First-principles data

r²SCAN run on Zr6PdGe2 in P-62m finished: minimum Zr–Pd interatomic distance = 2.70 angstrom, minimum Zr–Ge interatomic distance = 2.86 angstrom
r²SCAN run on Sc4C2SbS in P-6m2 finished: minimum Sc–C interatomic distance = 2.30 angstrom, minimum Sc–S interatomic distance = 2.64 angstrom, minimum Sc–Sb interatomic distance = 3.08 angstrom